Computed values

crystal & symmetry & system & theory & remark & result \\
\hline
In$_{2}$BSb$_{3}$ & I$\bar{4}$m2, #119 & (100) facet, 4.2 Å thin film & HSEsol & - & CBM depth below vacuum 4.00 eV \\
Fe$_{5}$Co$_{2}$Pd$_{2}$Ni & P4/mmm, #123 & - & r2SCAN meta-GGA & - & electronic density of states near the Fermi level (within about 0.4 eV) 0.625 states/eV per atom; spin polarisation in the vicinity of the Fermi level -60.49 %; max. atomic spin moment m$_{s}$ 3.222 Bohr magnetons \\
AuCu$_{4}$In & F$\bar{4}$3m, #216 & cadmium-on-indium substitution, site fraction 1/4 & vdW-DF3-opt1 & - & electronic density of states near the Fermi level (within about 0.4 eV) 0.328 states/eV per atom \\
Pt$_{2}$Cu$_{3}$ & Pm, #6 & - & r2SCAN+rVV10 & - & electronic density of states near the Fermi level (within about 0.4 eV) 0.525 states/eV per atom \\
ordered Sc$_{0.25}$In$_{0.5}$Al$_{0.25}$N & I$\bar{4}$, #82 & - & PET-OMat-S (machine-learned potential) & - & bulk modulus B$_{0}$ 138 GPa \\
Ti$_{3}$PdAl$_{2}$ & Cmmm, #65 & (100) facet, 3.8 Å thin film & GGA-PBEsol & - & work function φ 3.92 eV \\
ordered Sn$_{0.4}$Si$_{0.2}$Ge$_{0.4}$ & Cm, #8 & phosphorus-on-germanium substitution (next to 1 Ge, 1 Si and 2 Sn), 12.5% P substitution & r2SCAN meta-GGA & - & electronic density of states near the Fermi level (within about 0.4 eV) 0.234 states/eV per atom \\
HfTiIr2Co2Zn2 & P-4m2 & - & r2SCAN meta-GGA & - & electronic density of states near the Fermi level (within about 0.4 eV) 0.308 states/eV per atom \\
Nb$_{8}$Ni & I4/mmm, #139 & (100) facet, 9.6 Å thin film & GGA-PBEsol & - & electronic density of states near the Fermi level (within about 0.2 eV) 1.245 states/eV per atom \\
CoPt$_{2}$Ni$_{3}$ & Cm, #8 & (010) facet, 7.9 Å thin film & HSE06 hybrid DFT & doubtful: it includes the strain energy of another functional's geometry & surface energy per unit area 1.91 J/m2 \\
HfTi$_{2}$GeO$_{8}$ & Pmm2, #25 & nitrogen-on-oxygen substitution (site 6 of 8), site fraction 1/32 & GGA-PBEsol & - & net μ$_{spin}$ per cell 1 Bohr magnetons; max. atomic spin moment m$_{s}$ 0.662 Bohr magnetons \\
BaAlGaSe4 & Ama2 & - & r2SCAN meta-GGA & - & G$_{Hill}$ 17.41 GPa; VRH Young's modulus 43.74 GPa; E$_{mix}$ (ref. BaGa$_{2}$Se$_{4}$ and BaAl$_{2}$Se$_{4}$, both Cccm) 1.673 meV per atom; ν$_{H}$ 0.256; v$_{L}$ (polycrystal) 3.455 km/s; transverse sound velocity v$_{t}$ of the polycrystalline aggregate 1.979 km/s \\
Fe$_{5}$Ni$_{6}$Cu & Cmmm, #65 & (010) facet, 15.8 Å thin film & GGA-PBEsol & - & magnetization M 1.43 Bohr magnetons per atom \\
KNa2NiO2 & I4/mmm & neutral Ni vacancy, 30-atom cell & mBEEF & - & electronic density of states near the Fermi level (within about 0.4 eV) 0.198 states/eV per atom; spin polarisation in the vicinity of the Fermi level -94.07 %; net μ$_{spin}$ per cell 5 Bohr magnetons; max. atomic spin moment m$_{s}$ 0.948 Bohr magnetons \\
Mo4N3 & Imm2 & - & PET-MAD-S 1.6 (machine-learned potential) & - & formation enthalpy -0.47 eV/atom \\
In$_{2}$Ga$_{4}$PSb$_{5}$ & P3m1, #156 & tin-on-antimony substitution (site 1 of 5), site fraction 1/20 & HISS & doubtful & net μ$_{spin}$ per cell 0.500 Bohr magnetons; max. atomic spin moment m$_{s}$ 0.025 Bohr magnetons \\